| crystal | system | functional | remark | thermochemical threshold energy at 0 K [eV] |
|---|---|---|---|---|
| gas-phase dissociative electron attachment e⁻ + Pt(NH2)(acac) → Pt(acac)⁻ + NH2 | acac: acetylacetonato | PBE0-D3(BJ)//ωB97X-D3(BJ) | not checked against measurements | 2.45 |
| F⁻ production by DEA to gas-phase GeF4(PH3) with GeF3(PH3) as the neutral fragment | - | CCSD(T)//ωB97X-D3(BJ) | not checked against measurements | 1.89 |
| gas-phase dissociative electron attachment e⁻ + CoCp(CO)(NCMe) → Co(CO)(NCMe) + Cp⁻ | NCMe: acetonitrile | r²SCAN-D4//ωB97X-D3(BJ) | not checked against measurements; a ground state's spin is unsure | 1.26 |
| gas-phase dissociative ionization e⁻ + Nb(O)H(OiPr)2 → NbO(OiPr)2 + H⁺ + 2 e⁻ | - | B2GP-PLYP-D3(BJ)//ωB97X-D3(BJ) | not checked against measurements | 16.71 |
| gas-phase ion-pair formation e⁻ + IrCp(NCMe) → IrCp⁻ + MeCN⁺ + e⁻ | NCMe: acetonitrile | r²SCAN-D4//ωB97X-D3(BJ) | not checked against measurements | 13.67 |
| e + Cr(C6H6) → C6H6+ + Cr- + e (ion-pair production, gas phase) | - | ωB97M-V//ωB97X-D3(BJ) | not checked against measurements | 8.57 |
| gas-phase dissociative ionization e⁻ + Hf(EtCp)(NMe2) → Hf(EtCp) + NMe2⁺ (rearranged) + 2 e⁻ | - | r²SCAN-D4//ωB97X-D3(BJ) | not checked against measurements | 9.73 |
| the gas-phase ion-pair formation e⁻ + WCl2Br3 → WCl2Br2⁺ + Br⁻ + e⁻ | - | CCSD(T)//ωB97X-D3(BJ) | not checked against measurements; some of this molecule's thresholds have a large triples correction | 6.74 |
| gas-phase dissociative electron attachment e⁻ + GaMe3(py) → GaMe2(py) + CH3⁻ | py: pyridine | PBE0-D3(BJ)//ωB97X-D3(BJ) | not checked against measurements | 2.95 |
| gas-phase ion-pair formation e⁻ + Ru(vtms)(CO)3 → Ru(CO)3⁻ + SiMe3(vinyl)⁺ + e⁻ | vtms: vinyltrimethylsilane | ωB97M-V//ωB97X-D3(BJ) | not checked against measurements | 9.24 |
| gas-phase ion-pair formation e⁻ + Nb(O)HEt2 → NbHEt2⁺ + O⁻ + e⁻ | - | CCSD(T)//ωB97X-D3(BJ) | not checked against measurements; some of this molecule's thresholds have a large triples correction | 12.86 |
| gas-phase dissociative electron attachment e⁻ + VCl3(OSiMe3) → VCl2(OSiMe3)⁻ + Cl | - | ωB97M-V//ωB97X-D3(BJ) | not checked against measurements; far from the other functionals | 0.69 |
| gas-phase ion-pair formation e⁻ + Cr(acac) → Cr⁺ + acac⁻ + e⁻ | acac: acetylacetonato | CCSD(T)//ωB97X-D3(BJ) | not checked against measurements | 7.67 |
| gas-phase ion-pair formation e⁻ + SiBr(NMe2)3 → SiBr(NMe2)2⁻ + NMe2⁺ (rearranged) + e⁻ | - | PBE0-D3(BJ)//ωB97X-D3(BJ) | not checked against measurements | 8.19 |
| the gas-phase dissociative electron attachment e⁻ + WOF4(AsH3) → WOF4⁻ + AsH3 | - | CCSD(T)//ωB97X-D3(BJ) | not checked against measurements; some of this molecule's thresholds have a large triples correction | -2.06 |
| the gas-phase dissociative ionization e⁻ + W(C2Me2)(CO)5 → W(C2Me2)(CO)4 + CO⁺ + 2 e⁻ | C2Me2: 2-butyne | PBE0-D3(BJ)//ωB97X-D3(BJ) | not checked against measurements | 14.84 |